Calculated properties

We ran DD-PBE0 on HSE06 geometries on a complex of an O interstitial and a Si antisite on the C site in 4H-silicon carbide in P6_3mc, no. 186 (4H polytype, charge -1, spin 1/2, on the hexagonal site of C, about Cs symmetry, nucleus: Si with 1 O at 1.82 Å and 4 Si at 2.15 to 2.24 Å, part of the defect and with the most spin) (remark: this charge is never the stable one) and found that its net spin on the atom (in its Voronoi cell) is 0.204 electrons.

When a complex of Si replacing Hf and S replacing O in monoclinic hafnium oxide (charge +1, spin 1/2, on the O site with 4 Hf at a mean 2.20 Å, about C1 symmetry, nucleus: S with 1 Si at 2.18 Å, 1 O at 2.35 Å and 3 Hf at 2.57 to 2.76 Å, part of the defect and with the most spin) is calculated with PBEsol on HSE06 geometries (remark: this charge is never the stable one), the net spin on the atom (in its Voronoi cell) is 0.447 electrons.

We ran DD-PBE0 on HSE06 geometries on a complex of Y replacing Zr and Ga replacing Hf in ordered Hf0.5Zr0.5O2 in Pc, no. 7 (polar orthorhombic phase, Hf and Zr in alternate (001) planes, charge -1, spin 1/2, about C1 symmetry, nucleus: Hf with 7 O at 2.03 to 2.29 Å, 2.29 Å from the atom with the most spin) (remark: this charge is never the stable one) and found that its net spin on the atom (in its Voronoi cell) is -0.012 electrons.

We ran r²SCAN on HSE06 geometries on a complex of substitutional C and substitutional Bi in Si (silicon) (charge 0, spin 1/2, about C3v symmetry, nucleus: Si with 4 Si at 2.35 to 2.36 Å, 3.45 Å from the atom with the most spin, mean of 3 alike) and found that its net spin on the atom (in its Voronoi cell) is 0.013 electrons.